DFT results

MgZnTe2 (Pmc21), +2.4% biaxial strain in the (100) plane, other dimensions held by r²SCAN -> low-frequency dielectric constant 9
beta-Ga₂O₃, (100)-plane biaxial strain: -1.2% by r²SCAN -> low-frequency dielectric constant 11 [expt.: unstrained Ga2O3 (C2/m): static permittivity = 10 (approximate)]
tetragonal BeCdO₂ (I4̄2d), under 6 GPa by PBEsol+D3(BJ)-ATM -> low-frequency dielectric constant 11
Ag2ZnI4 (I-4) by PBEsol -> low-frequency dielectric constant 7
orthorhombic ordered In₁.₅Ga₀.₅O₃ (Cmc2₁), under 12 GPa by r²SCAN -> low-frequency dielectric constant 13
Ag2LiRhH6 (Fm-3m) by r²SCAN -> low-frequency dielectric constant 27
triclinic RbGaBrCl₂ (P1) by PBEsol -> low-frequency dielectric constant 6
orthorhombic LaGaO₃ (Pnma), applied [100]–[010] shear of +2.4% by PBEsol -> low-frequency dielectric constant 27 [expt.: unstrained LaGaO3 (perovskite, Pnma): static permittivity = 25 (298 K)]
cubic Rb₃SO₄F (P4̄3m) by PBEsol -> low-frequency dielectric constant 6
triclinic Mg₂Si₂P₂SbAs (P1) by PBEsol (remark: doubtful) -> low-frequency dielectric constant 13
monoclinic Mg₂Zn₂S₃Se (Pm), uniaxially strained by -1.6% along [010] by r²SCAN -> low-frequency dielectric constant 8
NaK2Rb2F5 (C2/m) by r²SCAN -> low-frequency dielectric constant 8
monoclinic Sr₂Ca₄TeSe₅ (C2) by r²SCAN -> low-frequency dielectric constant 12
triclinic ordered GaSe₀.₇₅S₁.₂₅ (P1), (001)-plane biaxial strain: +1.2% by PBEsol (remark: doubtful) -> low-frequency dielectric constant 13
rhombohedral LaTlSeTe (R3m) by PBEsol -> low-frequency dielectric constant 20
monoclinic GePtS₃Se (C2/m) by PBEsol (remark: doubtful) -> low-frequency dielectric constant 15
tetragonal ordered Mg₀.₅Cd₀.₅S (I4̄2d) by LDA+U -> low-frequency dielectric constant 8
Be2CuAlTe4 (I-42m), at 4.5 GPa by PBEsol -> low-frequency dielectric constant 10
orthorhombic HfO₂ (Pca2₁), applied [100]–[010] shear of +1.2% by PBEsol -> low-frequency dielectric constant 22 [expt.: HfO2 (orthorhombic ferroelectric, Pca21): static permittivity = 30 (approximate value, polycrystalline film)]
Li7TaO6 (R3), +1.2% uniaxial strain along [0001] by PBEsol -> low-frequency dielectric constant 13
orthorhombic ordered AlSe₀.₅S₀.₅ (Pmn2₁) by PBEsol -> low-frequency dielectric constant 9
tetragonal Rb₂CdF₄ (I4/mmm), (001)-plane biaxial strain: +1.6% by r²SCAN -> low-frequency dielectric constant 14
K4H2ClBr (P2/m), at 4 GPa by PBEsol -> low-frequency dielectric constant 5
cubic KLuRuH₆ (F4̄3m) by r²SCAN -> low-frequency dielectric constant 23